DFT results

- reactant-side complex (MoOF4 + SiH(OSiH3)3 → MoH(O)F3 + SiF(OSiH3)3, gas phase), singlet; second reactant: a molecular model of a hydride; surface modeled: silica: PW6B95-D3(BJ)//ωB97X-D3(BJ) (remark: not checked against measurements) relative enthalpy at 298 K (vs. separated reactants) -59.8 kJ mol⁻¹
- reactant-side complex (MoOF4 + HOSiH2OSiH2OH → MoO(OSiH2OSiH2OH)F3 + HF, gas phase), singlet; second reactant: a molecular model of a pair of neighbouring silanols; surface modeled: silica: r²SCAN-D4//ωB97X-D3(BJ) (remark: not checked against measurements) relative enthalpy at 298 K (vs. separated reactants) -75.8 kJ mol⁻¹
- reactant complex of the gas-phase abstraction Ir(acac)(CO)2 + Cl → Ir(CH3C(O)CHC(CH2)O)(CO)2 + HCl, doublet; acac: acetylacetonate: ωB97M-V//ωB97X-D3(BJ) (remark: not checked against measurements) relative enthalpy at 298 K (vs. separated reactants) -163.4 kJ mol⁻¹
- gas-phase MoOF4···SiF(OH)(OSiH3)2 reactant complex leading to MoO(OSiF(OSiH3)2)F3 + HF, singlet; second reactant: a molecular model of a silanol beside a fluoride; surface modeled: silica: r²SCAN-D4//ωB97X-D3(BJ) (remark: not checked against measurements) relative enthalpy at 298 K (vs. separated reactants) -68.3 kJ mol⁻¹
- product complex for the gas-phase ligand-exchange reaction Ni(CH2CHCH2)2 + SiH2Cl2 → Ni(CH2CHCH2)Cl + SiH2ClCH2CHCH2, singlet spin state: PBE0-D3(BJ)//ωB97X-D3(BJ) (remark: not checked against measurements) relative enthalpy at 298 K (vs. separated reactants) -33.4 kJ mol⁻¹
- reactant adduct in the vapor-phase protolysis step RhCl3 + CH3OH → Rh(CH3O)Cl2 + HCl, singlet spin state: PBE0-D3(BJ)//ωB97X-D3(BJ) (remark: not checked against measurements; a ground state's spin is unsure) relative enthalpy at 298 K (vs. separated reactants) -99.5 kJ mol⁻¹
- the product complex of the gas-phase abstraction MoO2Br2 + SiCl3 → MoO2Br + SiBrCl3, doublet: PW6B95-D3(BJ)//ωB97X-D3(BJ) (remark: not checked against measurements) relative enthalpy at 298 K (vs. separated reactants) -70.1 kJ mol⁻¹
- reactant complex of the gas-phase ligand exchange Nb((CH3)3CN)(N(CH3)2)3 + Al(CH3)3 → Nb((CH3)3CN)(N(CH3)2)2(CH3) + Al(N(CH3)2)(CH3)2, singlet spin state: ωB97M-V//ωB97X-D3(BJ) (remark: not checked against measurements) relative enthalpy at 298 K (vs. separated reactants) -105.6 kJ mol⁻¹
- product complex for the gas-phase ligand-exchange reaction ZrF4 + SiH2Cl2 → ZrClF3 + SiH2ClF, singlet spin state: ωB97M-V//ωB97X-D3(BJ) (remark: not checked against measurements) relative enthalpy at 298 K (vs. separated reactants) -55.6 kJ mol⁻¹
- post-reaction complex of the abstraction MoF5 + SiH3 → MoF4 + SiH3F in the gas phase, spin triplet: ωB97M-V//ωB97X-D3(BJ) (remark: not checked against measurements) relative enthalpy at 298 K (vs. separated reactants) -299.6 kJ mol⁻¹
- reactant adduct in the vapor-phase protolysis step MoO2Br2 + N2H4 → MoO2(NH2NH)Br + HBr, singlet spin state: ωB97M-V//ωB97X-D3(BJ) (remark: not checked against measurements) relative enthalpy at 298 K (vs. separated reactants) -80.5 kJ mol⁻¹
- intermediate in the gas-phase addition of HCHO to MoO2F2 to form Mo(HCOO)(OH)F2, singlet, whose only reacting bonds are the old H-C and the new C-O: PW6B95-D3(BJ)//ωB97X-D3(BJ) (remark: not checked against measurements) relative enthalpy at 298 K (vs. separated reactants) -13.9 kJ mol⁻¹
- NbF5···(CH3)2NNH2 reactant complex on the gas-phase protonolysis pathway to Nb(CH3N(CH3)NH)F4 + HF, singlet spin state: ωB97M-V//ωB97X-D3(BJ) (remark: not checked against measurements) relative enthalpy at 298 K (vs. separated reactants) -129.5 kJ mol⁻¹
- reactant-side complex (Al(CH3)3 + Si(OCH3)(OSiH3)3 → Al(CH3O)(CH3)2 + Si(CH3)(OSiH3)3, gas phase), singlet; second reactant: a molecular model of a methoxy group; surface modeled: silica: PW6B95-D3(BJ)//ωB97X-D3(BJ) (remark: not checked against measurements) relative enthalpy at 298 K (vs. separated reactants) -82.2 kJ mol⁻¹
- reactant complex of the gas-phase reaction MoH2Cp2 + C6H5OH → MoH(OC6H5)Cp2 + H2, singlet; second reactant: a molecular model of a phenolic hydroxyl; surface modeled: an oxidised carbon mask, or a resist: PW6B95-D3(BJ)//ωB97X-D3(BJ) (remark: not checked against measurements) relative enthalpy at 298 K (vs. separated reactants) -35.4 kJ mol⁻¹
- an intermediate of the gas-phase ligand exchange WOF4 + Al(CH3)3 → WO(CH3)F3 + Al(CH3)2F, singlet, with both the old and the new bonds: PW6B95-D3(BJ)//ωB97X-D3(BJ) (ωB97X-V for some structures) (remark: not checked against measurements) relative enthalpy at 298 K (vs. separated reactants) -73.2 kJ mol⁻¹
- gas-phase association complex of MoCl5 and Si(OH)(NH2)3 preceding formation of Mo(OSi(NH2)3)Cl4 with loss of HCl, doublet; second reactant: a molecular model of a silanol on nitride; surface modeled: silicon nitride: PBE0-D3(BJ)//ωB97X-D3(BJ) (remark: not checked against measurements) relative enthalpy at 298 K (vs. separated reactants) -76.0 kJ mol⁻¹
- intermediate in the gas-phase ligand-exchange reaction SnCl2 + AlH3 → SnHCl + AlH2Cl, spin multiplicity 1, containing both the breaking and the forming bonds: ωB97M-V//ωB97X-D3(BJ) (remark: not checked against measurements) relative enthalpy at 298 K (vs. separated reactants) -129.4 kJ mol⁻¹
- prereaction complex for the addition VOCl3(g) + N2H4(g) → V(NH2NH)(OH)Cl3(g), singlet spin state: PBE0-D3(BJ)//ωB97X-D3(BJ) (remark: not checked against measurements) relative enthalpy at 298 K (vs. separated reactants) -73.3 kJ mol⁻¹
- pre-reaction complex for the gas-phase abstraction reaction NbF5 + H → NbF4 + HF, spin doublet: ωB97M-V//ωB97X-D3(BJ) (remark: not checked against measurements) relative enthalpy at 298 K (vs. separated reactants) 1.2 kJ mol⁻¹
- reactant complex of the gas-phase ligand exchange NiCp2 + AlCl3 → NiCpCl + AlCpCl2, spin triplet: PBE0-D3(BJ)//ωB97X-D3(BJ) (remark: not checked against measurements) relative enthalpy at 298 K (vs. separated reactants) -40.7 kJ mol⁻¹
- MoOCl4···Si(NH2)(OSiH3)3 pre-reactive complex leading to Mo(OSi(OSiH3)3)(NH2)Cl4 in the gas phase, singlet; second reactant: a molecular model of an amino group on oxide; surface modeled: silicon oxynitride: PBE0-D3(BJ)//ωB97X-D3(BJ) (remark: not checked against measurements) relative enthalpy at 298 K (vs. separated reactants) -58.8 kJ mol⁻¹
- reactant complex of the gas-phase abstraction Ru(cymene)(chd) + OH → Ru(cyclo[C(CH(CH3)2)CHCHC(CH2)CHCH])(chd) + H2O, doublet; chd: 1,3-cyclohexadiene, cymene: p-cymene: ωB97M-V//ωB97X-D3(BJ) (remark: not checked against measurements) relative enthalpy at 298 K (vs. separated reactants) -136.5 kJ mol⁻¹
- reactant complex of the gas-phase reaction CoCp(CO)2 + Si(OH)(NH2)3 → Co(OSi(NH2)3)(CO)2 + CpH, singlet; second reactant: a molecular model of a silanol on nitride; surface modeled: silicon nitride: r²SCAN-D4//ωB97X-D3(BJ) (remark: not checked against measurements) relative enthalpy at 298 K (vs. separated reactants) -27.3 kJ mol⁻¹